{"compound": "β-Si3N4", "space_group": "P63/m", "system": "vacancy of Si, charge -1, spin 1/2, about C1 symmetry, nucleus: N with 1 N at 1.50 Å and 2 Si at 1.73 to 1.77 Å, part of the defect, 4.01 Å from the atom with the most spin", "method": "r²SCAN on HSE06 geometries", "¹⁴N quadrupole coupling constant e²qQ/h [MHz]": 7.01, "Voronoi atomic spin population ρ [electrons]": -0.001}
{"compound": "hexagonal GaN", "system": "Ga vacancy next to an Al-for-Ga substitution (V_Ga–Al_Ga), charge -2, spin 1/2, about C1 symmetry, nucleus: N with 3 Ga at 1.92 to 1.93 Å, with the most spin", "method": "r²SCAN on HSE06 geometries", "¹⁴N quadrupole coupling constant e²qQ/h [MHz]": 3.58, "Voronoi atomic spin population ρ [electrons]": 0.788}